{"formula": "Rb2NaAuO", "sg": "No. 123", "xc": "r2SCANh", "calculated E_gap [eV]": 1.53}
{"formula": "Mg2Ta2O7", "sg": "No. 227", "xc": "HISS+SOC", "calculated E_gap [eV]": 5.28}